Computed values

## rhodium zinc boride (Rh₆Zn₅B) (Immm)
DFT-r2SCAN results
electrons per atom (filled shells, Rh 4d): 8.6
band centre from the Fermi level (filled shells, Rh 4d): -2.25 eV
electrons per atom (filled shells, Zn 3d): 10
band centre from the Fermi level (filled shells, Zn 3d): -6.93 eV
electrons per atom (filled shells, B 2p): 2.4
band centre from the Fermi level (filled shells, B 2p): -3.86 eV

## lanthanum silver oxide (La₃AgO₆) (P2/m)
DFT-r2SCAN results
electrons per atom (filled shells, O 2p): 4.8
band centre from the valence band top (filled shells, O 2p): -1.48 eV

## CH5B9Br5Cs (P4/nmm)
r2SCAN+rVV10 results
electrons per atom (filled shells, Br 4p): 5.2
band centre from the valence band top (filled shells, Br 4p): -1.99 eV

## ZnAcIO₆ (P312)
DFT-r2SCAN results
electrons per atom (filled shells, I 5p): 1.4
band centre from the valence band top (filled shells, I 5p): -6.21 eV
electrons per atom (filled shells, O 2p): 4.9
band centre from the valence band top (filled shells, O 2p): -2.47 eV